First-principles data

formula	space group	case	functional	remark	result
SrInGeH	P3m1	neutral Sr vacancy, 36-atom cell, from the pure elements	DFT (PBEsol)	doubtful	formation energy 3.68 eV
triclinic BaCrP₂O₇	P-1	-	GW (G0W0@r2SCAN)	-	calculated band gap 5.39 eV